Calculated properties

compound  symmetry  theory  net magnetization [Bohr magnetons per atom]
Ni5Ge  C2/m, no. 12  r2SCAN  0.31
Y5In2O  Pnma, no. 62  r2SCAN  0.13
Ni2CoGa  I4/mmm, no. 139  r2SCAN  0.56
Zr6Co2Au  Immm, no. 71  r2SCAN  0.00
Cu3MnO6  Cmmm  r²SCAN+U  0.01
LiMnTiF6  P321, no. 150  r²SCAN+U  0.44
HgScPuO6  P-31c, no. 163  r2SCAN  0.00
MnN2S2  P-1, no. 2  r²SCAN+rVV10  0.00
Rb3Cu2Cl7  Ccce, no. 68  r²SCAN+U+rVV10  0.00
MnGa2WO8  Cmmm, no. 65  r²SCAN+U  0.00
TiTa2Se4S2  P3m1, no. 156  r²SCAN+rVV10  0.17
Y3ZrS6  R-3, no. 148  r2SCAN  0.10
Sc4MgAg  P4/mmm, no. 123  r2SCAN  0.45
Ra2ScAmO6  Fm-3m  r2SCAN  0.00
AgReCl4  P-1, no. 2  r²SCAN+rVV10  0.00
GaCrF5  C2/c, no. 15  r²SCAN+U  0.00
K2MnZr2S6  C2/m, no. 12  r²SCAN+rVV10  0.00
V7(PO4)6  P-1, no. 2  r²SCAN+U  0.00
PbCe4S8  C2/m, no. 12  r²SCAN+rVV10  0.00
NiIr2  Cmcm, no. 63  r2SCAN  0.00
CuSbAsO6  C2/c, no. 15  r²SCAN+U  0.00
CeCdBi2  I4/mmm, no. 139  r²SCAN+rVV10  0.30
Cr2RhPuO8  Cmmm, no. 65  r²SCAN+U  0.58
Ta3Cr  P4/mmm, no. 123  r2SCAN  0.00